Computed values

Calculations on Sr$_{4}$LaZn$_{5}$ (space group P4/mmm) with r²SCAN yield a Curie temperature of 37 K, a magnetic transition temperature from mean-field theory (MFT) of 81 K and a Curie–Weiss θ of 81 K.

Calculations on TiFeAl (space group Pnma) with r²SCAN yield a Curie temperature of 466 K.

Calculations on O7RhSr3Ti (space group I4mm) with r²SCAN yield a Curie temperature of 226 K.

With r²SCAN, we obtain for dicalcium ruthenate (space group Cmce) a Curie temperature of 198 K.

Calculations on quadruple perovskite YCu$_{3}$Mn$_{4}$O$_{12}$ with r²SCAN yield a Curie temperature of 307 K, a magnetic transition temperature from mean-field theory (MFT) of 349 K, a Curie–Weiss θ of 349 K, an energy width of the spin-wave spectrum of 90 meV, a spin wave stiffness D of 334 meV Å² and an A$_{exch}$ of 7.0 pJ/m. In the lab, it shows a Curie temperature of 400 K.

With r²SCAN, we obtain for V$_{2}$MoIr (space group P4/mmm) a Curie temperature of 207 K, a magnetic transition temperature from mean-field theory (MFT) of 230 K, a Curie–Weiss θ of 230 K and an energy width of the spin-wave spectrum of 450 meV.

Calculations on Ba$_{2}$MnScO$_{6}$ (space group Fm$\bar{3}$m) with r²SCAN yield a Curie temperature of 65 K, a magnetic transition temperature from mean-field theory (MFT) of 69 K, a Curie–Weiss θ of 69 K and an energy width of the spin-wave spectrum of 10 meV.

Calculations on Ti$_{3}$FePd$_{2}$Al$_{3}$ (space group P$\bar{6}$2m) with r²SCAN yield a Curie temperature of 342 K, a magnetic transition temperature from mean-field theory (MFT) of 452 K, a Curie–Weiss θ of 452 K and an energy width of the spin-wave spectrum of 364 meV.

With r²SCAN, we obtain for Ti$_{5}$VZn$_{2}$ (space group I4/mmm) a Curie temperature of 169 K, a magnetic transition temperature from mean-field theory (MFT) of 220 K, a Curie–Weiss θ of 220 K and an energy width of the spin-wave spectrum of 130 meV.

Calculations on YSc$_{3}$Fe (space group Pm$\bar{3}$m) with r²SCAN yield a Curie temperature of 178 K and an energy width of the spin-wave spectrum of 193 meV.

Calculations on Ba4SrNb3O12 (space group Im-3m) with r²SCAN yield a Curie temperature of 52 K, a magnetic transition temperature from mean-field theory (MFT) of 100 K, a Curie–Weiss θ of 100 K and an energy width of the spin-wave spectrum of 304 meV.

Calculations on CaIn(BO$_{3}$)$_{2}$ (space group R$\bar{3}$) with r²SCAN yield a Curie temperature of 87 K, an energy width of the spin-wave spectrum of 651 meV, a spin wave stiffness D of 347 meV Å² and an A$_{exch}$ of 1.2 pJ/m.

With r²SCAN+U, we obtain for Li$_{3}$Eu$_{2}$NbN$_{4}$ (space group C2/c) a Curie temperature of 26 K, a magnetic transition temperature from mean-field theory (MFT) of 37 K, a Curie–Weiss θ of 37 K, an energy width of the spin-wave spectrum of 5.3 meV, a spin wave stiffness D of 7.8 meV Å² and an A$_{exch}$ of 0.32 pJ/m.

Calculations on CoGaCrO$_{4}$ (space group P4$_{1}$22) with r²SCAN yield a Curie temperature of 90 K, a magnetic transition temperature from mean-field theory (MFT) of 141 K, a Curie–Weiss θ of -217 K and an energy width of the spin-wave spectrum of 27 meV.

Calculations on ordered Hf$_{0.5}$Ti$_{1.5}$Fe (space group P4/mmm) with r²SCAN yield a Curie temperature of 646 K, a magnetic transition temperature from mean-field theory (MFT) of 820 K, a Curie–Weiss θ of 820 K and an energy width of the spin-wave spectrum of 478 meV.

With r²SCAN, we obtain for MgFe4P12 (space group Im-3) a Curie temperature of 87 K, a magnetic transition temperature from mean-field theory (MFT) of 96 K, a Curie–Weiss θ of 96 K, a spin wave stiffness D of 1010 meV Å² and an A$_{exch}$ of 2.8 pJ/m.